Formula	Symmetry	Case	Method	Remark	DFT-scaled disordering temperature from a machine-learning potential's cluster expansion [K]	Onset temperature of the fully disordered phase (DFT-scaled ML-potential cluster expansion) [K]
Ru₆Sb₃Ti₅	R3m, No. 160	pair: Sb Ti	PET-MAD scaled to r2SCAN, in a cluster expansion on structures that the potential relaxed and DFT didn't	or higher	4000	4000